We ran DD-PBE0 on HSE06 geometries on a defect pair of a calcium-for-aluminum substitution and a germanium-for-aluminum substitution (Ca_Al–Ge_Al) in wurtzite AlN (space group P6₃mc) (charge -1, spin 1/2, about C1 symmetry, nucleus: Al with 4 N at 1.88 to 1.90 Å, 5.15 Å from the atom with the most spin) (remark: this charge is never the stable one) and found that its quadrupole coupling constant C_Q(²⁷Al) is 1.89 MHz and its Voronoi spin population of the atom is 0.004 electrons.

When the reaction LaBr* + Cl* + HBr(g) → LaBr2* + HCl(g) at a top La atom (originally bonded to 8 Cl) on (101̄0) LaCl₃ surface (1.96 nm² cell) is calculated with ωB97M-V//r2SCAN+rVV10 (remark: not checked against measurements), the reaction energy ΔE for taking up the ligand is -0.09 eV.

We ran r2SCAN+rVV10 on the band of the symmetric C-H stretch of CH3 bonded to Al (the higher in wavenumber of 2 such; one mode per cell) at the reacting site before the step AlMe2* → AlMe* + Me* (earlier: AlMe3 monomer dissociates at its bond to Me) on bare amorphous InGaZnO4 (1.2 nm² cell) (remark: not checked against measurements; one small patch, and a learned potential made the glass) and found that its out-of-plane IR intensity per cell is 3.5 km/mol.

We ran r²SCAN on an O atom (bonded to 3 In and 1 Zn; 2.99 Å from the defect) at an O vacancy (charge +2; the missing O was bonded to 3 In; nearest metals In at 2.3 Å, In at 2.5 Å, In at 3.0 Å, In at 3.6 Å and In at 3.7 Å) in amorphous oxide of In and Zn in the atomic ratio 5:1 (remark: such values missed their lab check; a learned potential made the glass; includes a lasting rearrangement of the glass; the sign means little, as η is near 1) and found that its oxygen-17 quadrupolar coupling C_Q is -2.82 MHz and its quadrupolar asymmetry is 0.99.

When MoF₆ on silicon-terminated tetragonal MoSi₂(112) with a pre-existing N(CH₃)₂ coverage of 3.2 per nm² (1.24 nm² cell) is calculated with rev-vdW-DF2 (remark: this method missed its lab check on clean surfaces), the adsorption energy (negative values indicate binding) is -2.51 eV.

We ran r2SCAN+rVV10 on a vacuum-separated HfO₂ (100) slab containing 8 cation planes and constructed from the tetragonal structure (space group P42/nmc) (indexed on a 3.6 × 3.6 × 5.2 Å cell, 2×1 cell, bare) (remark: not checked against measurements; it may have no barrier to the lower form; only metastable) and found that its average bond length in cation layer 7 from the surface with the higher vacuum level is 2.123 Å and its average bond length in cation layer 8 from the surface with the higher vacuum level is 2.121 Å.

We ran HSE06 on r2SCAN geometries on an O atom (bonded to 3 Ga; 3.69 Å from the defect) at interstitial H (charge +1; as a hydroxyl; nearest metals Ga at 2.4 Å, Ga at 2.5 Å, Ga at 2.5 Å, Ga at 2.6 Å and Ga at 3.0 Å) in non-crystalline Ga₂O₃ (remark: such values missed their lab check; a learned potential made the glass) and found that its oxygen-17 quadrupolar coupling C_Q is 6.02 MHz.

When a defect pair of a carbon-for-oxygen substitution and a tantalum-for-hafnium substitution (C_O–Ta_Hf) in HfZrO₄ (space group Pc) (an ordered alloy, in its lowest form at each charge) is calculated with r²SCAN (remark: its two charges lie on unlike sites or axes; not checked against measurements), the charge-state transition level (-/3+) referenced to the VBM is 2.02 eV, the pressure coefficient of ε(+3/-1) − E_V is -2 meV/GPa and the pressure derivative of the (+3/-1) level depth below the conduction-band minimum is 15 meV/GPa.

When a Ga atom (bonded to 5 O at 1.91 to 1.97 Å) in amorphous Ga-Zn oxide (Ga:Zn = 2:1) (defect-free, quenched sample 4) is calculated with HSE06 on r2SCAN geometries (remark: such values missed their lab check; a learned potential made the glass; the sign means little, as η is near 1), the nuclear quadrupole coupling constant C_Q of ⁷¹Ga is -13.0 MHz.

When polar orthorhombic (Pca21) Hf0.5Zr0.5O2 ((011) film at 0% biaxial strain, one quasi-random Hf16Zr16O64 cell, uniform polarization reversal with the polar and spacer layers swapping roles) is calculated with r²SCAN (remark: not checked against measurements), the ferroelectric switching energy barrier is 62.3 meV per formula unit and the spontaneous polarization P_s (half the switched charge along c) is 51.9 μC/cm².

We ran PBEsol on rescaled r2SCAN geometries on cleavage along the (100) plane of PtSi (space group Pnma) (MnP-type structure, axes b < a < c, cut between atomic planes 0.81 Å apart, with Si outermost on both sides) (remark: not checked against measurements; in r2SCAN the structure is unstable, or nearly so, even before it's strained; another cut of this plane is weaker) and found that its critical stress σ_c for rigid cleavage, estimated at the r²SCAN peak-stress opening is 28.2 GPa.

When substitutional zinc (Zn_Al) near the interface in an amorphous Al₂O₃-on-InGaZnO₄ stack, both layers amorphous (4.9 Å into the amorphous Al2O3 from interface 2, at a site bonded to 5 O) is calculated with TASK (remark: one site in one model; involves a charge at which the stack's own anions bond to each other; the same calculation in HSE06 missed its lab check), the effective electron correlation energy, U_eff, of the defect in charge state 0 is 0.50 eV.

We ran r²SCAN on an O atom (neighbours Ga at 1.87 Å (which has 4 O), Zn at 2.03 Å (4 O), In at 2.19 Å (4 O); 2.61 Å from the defect) at interstitial H (charge -1; as H on metal; nearest metals Ga at 1.6 Å, In at 1.9 Å, Ga at 2.9 Å, In at 3.3 Å and Ga at 3.4 Å) in amorphous In-Ga-Zn oxide (In:Ga:Zn = 2:3:1) (remark: such values missed their lab check; a learned potential made the glass; usually not the lowest form at this charge; includes a lasting rearrangement of the glass) and found that its oxygen-17 quadrupolar coupling C_Q is 6.02 MHz and its quadrupolar asymmetry is 0.21.

When H_i in a-In-Ge-O (In:Ge = 5:1) (mean over sites) is calculated with DD-PBE0 + transition-state theory with r2SCAN prefactors (remark: a learned potential made the glass; not checked against measurements; only 5 of 18 sites gave a value; in r2SCAN it would probably ionise first at some sites), the log10 k_hop(100 °C) in s⁻¹, minimum-E_a transfer of H from a metal cation to a lattice oxygen giving OH, charge state -1 is 4.7, the log10 k_hop(250 °C) in s⁻¹, minimum-E_a transfer of H from a metal cation to a lattice oxygen giving OH, charge state -1 is 6.9 and the log10 k_hop(400 °C) in s⁻¹, minimum-E_a transfer of H from a metal cation to a lattice oxygen giving OH, charge state -1 is 8.2.

When Al(CH₃CH(CH₂)CH₃)3* + CuI* → Al(CH₃CH(CH₂)CH₃)3I* + Cu* on the Al/Cu-terminated (101) surface of θ-CuAl₂ is calculated with harmonic transition-state theory on optB88-vdW//rev-vdW-DF2 (remark: the same calculation in rev-vdW-DF2 missed its lab check on barriers; only an estimate, as no saddle converged), the log10 of the forward reaction rate per site in s⁻¹ at unit coverages and 200 °C is 8.7, the log10 of the forward reaction rate per site in s⁻¹ at unit coverages and 300 °C is 9.3, the log10 of the forward reaction rate per site in s⁻¹ at unit coverages and 400 °C is 9.8 and the log10 k_b (s⁻¹ per site, unit coverages) at 300 °C is 11.3.

When the aqueous cleavage of the Sn-O bond of Sn(CH3)(OH)2-OSn(OH)2CH3 (a cluster model of a tin-oxo resist) by HF2⁻ with NH4⁺ (3 further explicit waters, etchant at 1 mol/L, its parts already together, a path on which the metal first binds the new group) is calculated with r2SCAN-D4/SMD//B3LYP-D4 (remark: this method missed its lab check; includes the metal's uptake of water; the metal may hold too few waters; forms with a further bridge, which can be much lower, were left out), the Gibbs free energy of association of the separated reactants into the reactant complex at 25 °C is -38.4 kJ/mol, the first transition-state free energy referenced to the reactants at infinite separation (tin–fluorine bond formation, 25 °C) is -8.9 kJ/mol, the G(TS2) − ΣG(isolated reactants) for the Sn–F bond-forming step at 25 °C is -33.0 kJ/mol, the relative Gibbs energy ΔG of INT2 (bond uncleaved, incoming non-water group bound to the metal, 25 °C, separated reactants as zero) is -66.8 kJ/mol and the TS3 Gibbs energy vs. free reactants (2 H transfers, 25 °C) is -55.9 kJ/mol.

We ran r²SCAN on interstitial N next to a vacancy of Sc in Al2Sc (space group Fd-3m) (remark: only metastable, as the same atoms are lower as a pair) and found that its point-defect relaxation volume from a 192-site supercell calculation is 6.5 Å^3, its d_min(defect–Al) is 1.89 Å and its offset of the N atom from the centre of the vacant lattice site is 1.77 Å.

We ran r²SCAN on a Zn atom (bonded to 5 O; to 4 O without the defect; 3.97 Å from the defect) at interstitial H (charge -1; as H on metal; nearest metals Zn at 1.7 Å, In at 1.9 Å, Zn at 2.2 Å, Zn at 3.3 Å and Zn at 3.3 Å) in amorphous 5:1:6 indium-gallium-zinc oxide (remark: not checked against measurements; a learned potential made the glass; usually not the lowest form at this charge; without the cell's charged background, about 0.2 eV higher per unit of positive charge; with the core hole its sign may differ) and found that its initial-state ΔBE(Zn 1s) vs. the Zn mean in the defect-free film is -0.11 eV and its initial-state Zn 1s core-level shift (CLS) from the same atom's binding energy in the pristine structure is -0.25 eV.

We ran G₀W₀@r2SCAN + r2SCAN relaxation energies on interstitial Au in Al7BN8 (space group Cm) (an ordered alloy) (remark: a lower state may be missing; spin-orbit coupling matters here, and is left out; less sure for a partly filled d or f shell; the host's gap may be too narrow; not converged with the cell's size; not checked against measurements) and found that its charge-state transition level (-/+) referenced to the VBM is 3.98 eV.

When an O atom (bonded to 2 In and 1 Ga at 1.84 to 2.31 Å) in amorphous 2:1:3 indium-gallium-zinc oxide (defect-free, quenched sample 6) is calculated with r²SCAN (remark: such values missed their lab check; a learned potential made the glass; the sign means little, as η is near 1), the oxygen-17 quadrupolar coupling C_Q is -4.92 MHz and the quadrupolar asymmetry is 0.98.

When a defect pair of an aluminum-for-silicon substitution and a nitrogen-for-oxygen substitution (Al_Si–N_O) in α-quartz SiO₂ (in its lowest form at each charge) is calculated with HSE06 (remark: the pair may not be bound; the supercell may bias an open shell's anisotropy; not checked against measurements), the minimum principal component of the elastic dipole tensor, charge state -1, Fermi level at the valence band maximum (positive for expansion) is 0.7 eV, the intermediate principal double-force moment of the defect (elastic dipole, positive = expansive), charge -1, Fermi level at the top of the valence band is 1.7 eV and the P_1 in the -1 charge state for E_F = E_v (elastic dipole principal values ordered P_1 ≥ P_2 ≥ P_3, positive for dilatation of the crystal) is 5.1 eV.

When an O atom (neighbours Zn at 1.83 Å (which has 3 O), Zn at 2.07 Å (4 O), Zn at 2.08 Å (4 O), Zn at 2.09 Å (4 O); 2.38 Å from the defect) at an O vacancy (charge +2; the missing O was bonded to 1 In and 3 Zn; nearest metals Zn at 2.1 Å, Zn at 2.3 Å, In at 2.6 Å, Zn at 2.9 Å and Zn at 2.9 Å) in amorphous oxide of In and Zn in the atomic ratio 1:2 (1 eV broadening, energy scale calibrated to ZnO's measured peak) is calculated with r2SCAN with half a core hole (remark: not checked against measurements; a learned potential made the glass), the O K-edge absorption cross section at the 1st of 3 peaks is 1.04 Mb, the O K-edge XAS intensity at the top of peak 2 of 3 (as a cross section) is 0.95 Mb and the O K-edge absorption cross section at the 3rd of 3 peaks is 0.63 Mb.

We ran DD-r2SCAN on a defect pair of a magnesium-for-gallium substitution and a vacant gallium site (Mg_Ga–Va_Ga) in wurtzite GaN (net spin 2 μB at charge +2 and 1 μB at charge +1) (remark: the same atoms are lower as another defect; such values missed their lab check) and found that its 0 K emission peak width (FWHM) for capture of a CBM electron by the +2 charge state is 0.39 eV.

We ran r²SCAN on Y diffusion within the Σ5 symmetric tilt grain boundary with (210) boundary plane and [001] tilt axis in fcc Rh (remark: this method missed its lab check; may depend on the cell's width) and found that its Q = E_f + E_m along [12̄0] (E_f = 0 if no defect must form) is 3.67 eV, its minimum activation energy over directions, referenced to bulk diffusion is -0.38 eV and its Q_gb,min − Q_bulk + E_seg is -2.40 eV.

When an O atom (bonded to 3 Ga; 3.17 Å from the defect) at interstitial H (charge -1; as H on metal; nearest metals Ga at 1.5 Å, Zn at 2.2 Å, Ga at 2.7 Å, Ga at 3.0 Å and Ga at 3.3 Å) in amorphous oxide of Ga and Zn in the atomic ratio 5:1 is calculated with r²SCAN (remark: such values missed their lab check; a learned potential made the glass; usually not the lowest form at this charge; includes a lasting rearrangement of the glass), the oxygen-17 quadrupolar coupling C_Q is 4.20 MHz and the quadrupolar asymmetry is 0.74.

When gaseous As(vinyl) (name: vinylarsenic) is calculated with binary-encounter-Bethe (BEB) theory on Hartree-Fock orbitals with an ωB97M-V threshold (remark: this method missed its lab check), the maximum total electron-impact ionization cross section is 8.83 Å².

We ran RPBE//r2SCAN+rVV10 on the reaction F(g) → F(surface) on initially unpassivated ZrN(100) with fluorine adsorbed to an areal density of 2.4 atoms/nm² (0.84 nm² cell) (remark: not checked against measurements) and found that its mean reaction energy between zero coverage and this coverage is -5.68 eV.

When an O atom (bonded to 1 Ga and 2 Zn; 3.59 Å from the defect) at an O vacancy holding one H (charge -1; as H on metal; the missing O was bonded to 1 Ga and 3 Zn; nearest metals Zn at 1.8 Å, Zn at 1.9 Å, Zn at 1.9 Å, Ga at 2.3 Å and Zn at 3.2 Å) in amorphous oxide of Ga and Zn in the atomic ratio 1:2 is calculated with LAK on r2SCAN geometries (remark: such values missed their lab check; a learned potential made the glass; metals trap two of the electrons, and in HSE06 such forms are almost never as stable as charge +1; the sign means little, as η is near 1), the oxygen-17 quadrupolar coupling C_Q is 3.44 MHz.

When the reaction Co(CO)4* → Co(CO)3* + CO* on Si-terminated CoSi2(111) precovered with 5.4 Co per nm² (1.12 nm² cell) is calculated with r2SCAN+rVV10//rev-vdW-DF2 (remark: the same calculation in rev-vdW-DF2 missed its lab check on clean surfaces' barriers; may include the slab's own magnetism; an adsorbed state may be short-lived; it may split as it lands; the program warned about an electronic state; no saddle, as the path falls straight to the products; the top lies below the separated reactants or products), the top of the proposed energy profile, referenced to the adsorbed reactant is -0.06 eV.

When a defect pair of a germanium-for-silicon substitution and a vanadium-for-silicon substitution in 4H-SiC (4H polytype, charge 0, spin 1/2, on the hexagonal site of Si and the quasi-cubic site of Si, about Cs symmetry, nucleus: Si with 4 C at 1.86 to 1.89 Å, 3.13 Å from the atom with the most spin, mean of 2 alike) is calculated with r2SCAN on HSE06 geometries, the Voronoi spin population of the atom is 0.010 electrons.

We ran rev-vdW-DF2 on the reaction Al(CH3CH(CH2)CH3)3* → Al(CH3CH(CH2)CH3)2* + CH3CH(CH2)CH3* on Al-terminated RuAl(100) precovered with 1.2 dmbd per nm² (1.61 nm² cell, dmbd: 2,3-dimethylbutadiene) (remark: this method missed its lab check on clean surfaces' barriers) and found that its activation barrier relative to the adsorbed reactant is 1.12 eV.

We ran r2SCAN+rVV10 on one N2 molecule in amorphous SiO_x (x = 1.75) in a supercell of composition Si₄₀O₇₀ (at one cell's lowest site, centred 3.39 Å from the nearest atom of the undisturbed glass, closest contact N to O 3.22 Å, at rest) (remark: the glass is a bond-switching model) and found that its sum of the net Bader charges of the molecule's atoms is 0.00 e, its molecular bond length d is 1.112 Å, its largest shift in position of a host atom is 0.04 Å and its energy cost of deforming the glass is 0.00 eV.